r2SCAN predicts that Ag5CuPd2 (Pbam) has an imaginary part of the interband dielectric function at 0.5 eV of 5.1, an imaginary part of the interband dielectric function at 0.75 eV of 3.0, an imaginary part of the interband dielectric function at 1 eV of 14, an imaginary part of the interband dielectric function at 1.25 eV of 13, an imaginary part of the interband dielectric function at 1.5 eV of 15 and an imaginary part of the interband dielectric function at 2 eV of 11.

r2SCAN gives AgAuSn (R-3m) an imaginary part of the interband dielectric function at 0.5 eV of 38, an imaginary part of the interband dielectric function at 0.75 eV of 44, an imaginary part of the interband dielectric function at 1 eV of 41, an imaginary part of the interband dielectric function at 1.25 eV of 38, an imaginary part of the interband dielectric function at 1.5 eV of 25 and an imaginary part of the interband dielectric function at 2 eV of 14.

r2SCAN gives Sn15Sr2Ba2 (R-3m) an imaginary part of the interband dielectric function at 3 eV of 13 and an imaginary part of the interband dielectric function at 5 eV of 3.7.

r2SCAN gives Ga4Pd3MgCa2 (P-4m2) an imaginary part of the interband dielectric function at 3 eV of 3.8 and an imaginary part of the interband dielectric function at 5 eV of 4.9.

r2SCAN predicts that Zn5Cu4Pt (P4/mmm) has an imaginary part of the interband dielectric function at 3 eV of 10 and an imaginary part of the interband dielectric function at 5 eV of 6.1.

r2SCAN predicts that Zn2TcZr3 (P4/mmm) has an imaginary part of the interband dielectric function at 0.5 eV of 37, an imaginary part of the interband dielectric function at 0.75 eV of 26, an imaginary part of the interband dielectric function at 1 eV of 29, an imaginary part of the interband dielectric function at 1.25 eV of 23, an imaginary part of the interband dielectric function at 1.5 eV of 24 and an imaginary part of the interband dielectric function at 2 eV of 25.

r2SCAN gives Pt2RuZr (P4/mmm) an imaginary part of the interband dielectric function at 0.5 eV of 37, an imaginary part of the interband dielectric function at 0.75 eV of 40, an imaginary part of the interband dielectric function at 1 eV of 38, an imaginary part of the interband dielectric function at 1.25 eV of 35, an imaginary part of the interband dielectric function at 1.5 eV of 27 and an imaginary part of the interband dielectric function at 2 eV of 20.

r2SCAN gives Sn2InMg3 (Cmmm) an imaginary part of the interband dielectric function at 0.5 eV of 42, an imaginary part of the interband dielectric function at 0.75 eV of 55, an imaginary part of the interband dielectric function at 1 eV of 23, an imaginary part of the interband dielectric function at 1.25 eV of 10, an imaginary part of the interband dielectric function at 1.5 eV of 7.4 and an imaginary part of the interband dielectric function at 2 eV of 23.

r2SCAN gives Ga4Rh5Nb (P4/mmm) an imaginary part of the interband dielectric function at 0.5 eV of 37, an imaginary part of the interband dielectric function at 0.75 eV of 25, an imaginary part of the interband dielectric function at 1 eV of 27, an imaginary part of the interband dielectric function at 1.25 eV of 30, an imaginary part of the interband dielectric function at 1.5 eV of 28 and an imaginary part of the interband dielectric function at 2 eV of 19.

r2SCAN predicts that Ga4Cu3MgSr2 (P-4m2) has an imaginary part of the interband dielectric function at 3 eV of 7.0 and an imaginary part of the interband dielectric function at 5 eV of 4.8.

r2SCAN+rVV10 predicts that BaSc2Sb2 (I4/mmm) has an imaginary part of the interband dielectric function at 3 eV of 8.6 and an imaginary part of the interband dielectric function at 5 eV of 8.7.

r2SCAN+rVV10 gives RhGeS3 (P21/m) an imaginary part of the interband dielectric function at 0.5 eV of 4.5, an imaginary part of the interband dielectric function at 0.75 eV of 8.0, an imaginary part of the interband dielectric function at 1 eV of 7.6, an imaginary part of the interband dielectric function at 1.25 eV of 9.3, an imaginary part of the interband dielectric function at 1.5 eV of 17 and an imaginary part of the interband dielectric function at 2 eV of 15.

r2SCAN+rVV10 predicts that Au2La3As4 (C2/m) has an imaginary part of the interband dielectric function at 0.5 eV of 23, an imaginary part of the interband dielectric function at 0.75 eV of 15, an imaginary part of the interband dielectric function at 1 eV of 12, an imaginary part of the interband dielectric function at 1.25 eV of 9.1, an imaginary part of the interband dielectric function at 1.5 eV of 12 and an imaginary part of the interband dielectric function at 2 eV of 16.

r2SCAN predicts that Sn3Cu2Y2 (Cmcm) has an imaginary part of the interband dielectric function at 3 eV of 18 and an imaginary part of the interband dielectric function at 5 eV of 7.6.

r2SCAN predicts that Ti2Pt4Zn3 (C2/m) has an imaginary part of the interband dielectric function at 0.5 eV of 43, an imaginary part of the interband dielectric function at 0.75 eV of 37, an imaginary part of the interband dielectric function at 1 eV of 33, an imaginary part of the interband dielectric function at 1.25 eV of 30, an imaginary part of the interband dielectric function at 1.5 eV of 29 and an imaginary part of the interband dielectric function at 2 eV of 24.

r2SCAN predicts that PdIr3Si4 (Pm) has an imaginary part of the interband dielectric function at 0.5 eV of 12, an imaginary part of the interband dielectric function at 0.75 eV of 7.7, an imaginary part of the interband dielectric function at 1 eV of 8.0, an imaginary part of the interband dielectric function at 1.25 eV of 8.4, an imaginary part of the interband dielectric function at 1.5 eV of 8.7 and an imaginary part of the interband dielectric function at 2 eV of 13.